Calculated properties

The I1 stacking fault on (0001) in GaN (P63mc) (with 10×10²⁰ free holes per cm³) was studied in PBEsol on r2SCAN geometries (remark: not checked against measurements), where its planar fault energy equals 20.7 mJ/m².

gaseous WCl2(OH)⁻ (triplet, anion of: dichloro(hydroxo)tungsten) was studied in r2SCAN-D4//ωB97X-D3(BJ) (remark: the singlet is spin-contaminated, so the true gap is probably about twice this; a ground state's spin is unsure), where its singlet–triplet electronic energy gap (E_S − E_T) equals 0.27 eV.

Within transition-state theory on HSE06-D3(BJ)//r2SCAN+rVV10, the reaction SiHCl3(g) → SiHCl2* + Cl* (dissociative adsorption; SiHCl2 goes to the As atom and Cl to the Si atom) at the two atoms of one dimer (bare Si and bare As) on otherwise H-passivated Si(001)-2×1 surface (2.36 nm² cell) (remark: r2SCAN+rVV10 missed its lab check on barriers) is found to have a log10 of the rate in s⁻¹ per unoccupied site for gas-phase reactant at 1 Torr crossing the barrier at 400 °C of -2.0, a log10 of the rate in s⁻¹ per unoccupied site for gas-phase reactant at 1 Torr crossing the barrier at 600 °C of -1.2, a log10 of the rate in s⁻¹ per unoccupied site for gas-phase reactant at 1 Torr crossing the barrier at 800 °C of -0.6, a log10 of the rate in s⁻¹ per unoccupied site for gas-phase reactant at 1 Torr crossing the barrier at 1000 °C of -0.2, a common logarithm of the rate constant in s⁻¹ for the adsorbed reactant to cross the barrier at 400 °C of 5.6 and a common logarithm of the rate constant in s⁻¹ for the adsorbed reactant to cross the barrier at 600 °C of 7.1.

A manganese substitutional on indium in bixbyite In2O3 (charge 0, spin 2, on the In site with 6 O at a mean 2.19 Å, about C2 symmetry, nucleus: In with 6 O at 2.16 to 2.24 Å, 3.75 Å from the atom with the most spin, mean of 2 alike) was studied in DFT-HSE06 (remark: the isotropic part lacks core polarization), where its A_iso(¹¹⁵In) equals 10.5 MHz and its axial hyperfine parameter b for indium-115 (with A∥ = a + 2b) equals 0.52 MHz.

Within r2SCAN on HSE06 geometries, a silicon substitutional on nitrogen in AlN (charge 0, spin 1/2, about C1 symmetry, nucleus: Al with 3 N at 1.85 to 1.89 Å and 1 Si at 2.26 Å, 2.26 Å from the atom with the most spin) is found to have an e²qQ/h of ²⁷Al of 4.54 MHz and a net unpaired spin inside the atomic Voronoi polyhedron of 0.106 electrons.

Within r2SCAN+rVV10, F2 adsorbed on α-cristobalite SiO2(101) with 4.9 single silanols per nm² (coverage 0.61 per nm², intact) (remark: this method missed its lab check; at best metastable, as a reacted form is lower in r2SCAN+rVV10) is found to have an E_ads (negative for stable adsorption) of -0.20 eV.

the reaction Cu(dmap)2* → Cu(dmap)* + dmap* on Al-terminated θ-CuAl2(001) precovered with 1.1 dmap per nm² (1.83 nm² cell, dmap: 1-dimethylamino-2-propoxide) was studied in RPBE//rev-vdW-DF2 (remark: the surface itself rearranges; it binds differently on the clean surface), where its ΔΔE_TS (covered − clean, each vs. gas phase) equals 0.93 eV.

Within DFT-PBEsol, wurtzite Al0.75Sc0.25N with 2.08% Ca on the cation sublattice and 2.08% O on the anion sublattice (stress-free, one quasi-random Al35Sc12CaN47O cell) (remark: the same calculation in r2SCAN+rVV10 missed its lab check) is found to have a kt² of 18.8 %.